Computed values

We ran PBEsol on the W-Ni-Cu compound WNi3Cu2 (#123) and found that its formation energy is 0.0 eV/atom.
We ran AM05 on In4BSb5 (#160) (remark: doubtful: it includes the strain energy of another functional's geometry) and found that its formation energy is 0.2 eV/atom.
We ran PET-MAD-S 1.6 (machine-learned potential) on Li2PbF6 (lithium lead fluoride) (#162) and found that its formation energy is -2.7 eV/atom.
We ran HSE06 on Pt3Pd3Ge2Si (P-6) (remark: doubtful: it includes the strain energy of another functional's geometry) and found that its formation energy is -0.7 eV/atom.
When Zn4S2SeTe (#6) is calculated with LDA, the formation energy is -0.7 eV/atom.
We ran LDA on the Rh-Pd-Ga compound Rh3PdGa2 (#10) (remark: doubtful: it includes the strain energy of another functional's geometry) and found that its formation energy is -0.5 eV/atom.
When Co4RuWSi4 (cobalt ruthenium tungsten silicide) (#65) is calculated with HSE06, the formation energy is 0.1 eV/atom.
We ran PBEsol on LiHg2AlSe4 (I-4) and found that its formation energy is -0.6 eV/atom.
We ran r2SCAN+D3(BJ) on Ti3TeSe5 (P31m) and found that its formation energy is -1.2 eV/atom.
When FeIrSi2 (P4/mmm) is calculated with SCAN (remark: doubtful: it includes the strain energy of another functional's geometry), the formation energy is -0.4 eV/atom.
We ran PET-MAD-S 1.6 (machine-learned potential) on the Sr-Mg-Ga compound Sr2Mg5Ga3 (#38) and found that its formation energy is -0.3 eV/atom.
We ran r2SCAN+D4 on BiSb3Te4S2 (#6) (remark: doubtful: it includes the strain energy of another functional's geometry) and found that its formation energy is -0.2 eV/atom.
When Ca2LuS3 (calcium lutetium sulfide) (#164) is calculated with PBEsol, the formation energy is -2.1 eV/atom.
We ran rev-vdW-DF2 on the Y-Ru-Zn compound Y3RuZn2 (#123) and found that its formation energy is -0.4 eV/atom.
We ran r2SCAN on SnHf2SiO8 (#71) and found that its formation energy is -3.0 eV/atom.
We ran BEEF-vdW on Cs2CaCd2Te4 (cesium calcium cadmium telluride) (#12) and found that its formation energy is -1.0 eV/atom.
We ran vdW-DF3-opt1 on BiSbSeTe2 (#10) and found that its formation energy is -0.2 eV/atom.
When Ba2CaGeTe4 (P2/m) is calculated with PBEsol, the formation energy is -1.3 eV/atom.
We ran WC on WRu3 (Pmm2) (remark: doubtful: it includes the strain energy of another functional's geometry) and found that its formation energy is 0.0 eV/atom.
When the Cr-Zn-Al compound CrZnAl2 (#119) is calculated with LAK (remark: doubtful: a missing or small moment may come from starting with too little spin, or none), the formation energy is 0.0 eV/atom.
When Ge3Sn5 (P-43m) is calculated with PET-OMAD-S (machine-learned potential), the formation energy is 0.0 eV/atom.
We ran r2SCAN+rVV10 on Cs2LiInI4 (cesium lithium indium iodide) (#10) and found that its formation energy is -1.5 eV/atom.
We ran PBEsol on MgSiO3 (R32) and found that its formation energy is -2.8 eV/atom. When MgSiO3 (enstatite, Pbca) is measured, the formation enthalpy is -1548.9 kJ/mol (298 K).
When ordered Cs2S0.5Se0.5 (#166) is calculated with LDA (remark: doubtful: it includes the strain energy of another functional's geometry), the formation energy is -1.2 eV/atom.